{"formula": "Ga2AlAsSb2", "sg": "Imm2", "case": "(100) surface plane, d_slab = 4.3 Å", "xc": "DFT (PBE)", "electron affinity [eV]": 4.10}
{"formula": "WMoCuAl5", "sg": "Cmmm", "case": "neutral antisite Mo on the W sublattice (Mo_W), biaxially strained by +1.5% in the (110) plane (ordered-cell indices), supercell of 32 atoms, chemical potentials of the pure elements", "xc": "DFT (PBE)", "defect formation energy [eV]": -0.50}
{"formula": "MgGeSSe", "sg": "R3m", "xc": "DFT (PBEsol)", "calculated widest gap near the Fermi level [eV]": 0.897, "calculated gap between filled and empty levels [eV]": 0.897}
{"formula": "Li2VAlO4", "sg": "Pmmn", "xc": "DFT (PBEsol)", "largest spin moment on one atom [μB]": 1.384}
{"formula": "Pt2Al3", "sg": "P-3m1", "case": "(0001) surface, 10.5 Å film", "xc": "DFT (PBE)", "mean distance to the nearest neighbour [Å]": 2.561, "distance between the film's outermost nuclei [Å]": 8.747, "shortest distance between two atoms [Å]": 2.519}
{"formula": "WTe2", "sg": "R3m", "case": "nanosheet, 1 layer thick", "xc": "DFT (PBE)", "ionization energy [eV]": 4.67}
{"formula": "NiCu5", "sg": "C2/m", "case": "(010) surface plane, d_slab = 7.5 Å", "xc": "DFT (PBEsol)", "remark": "doubtful", "density of states within about 0.2 eV of the Fermi level [states/eV per atom]": 0.460}
{"formula": "BiIn3O6", "sg": "R3", "xc": "DFT (PBE)", "lattice constant a [Å]": 5.715, "lattice constant c [Å]": 14.99}